Calculated properties

At the r2SCAN level, CsCl-type CdLa shows an elastic constant C44 of 32.39 GPa, a Poisson's ratio (Hill average) of 0.317, a longitudinal speed of sound in a polycrystal of 3.238 km/s, a transverse speed of sound in a polycrystal of 1.676 km/s and an elastic Debye temperature of 179.0 K.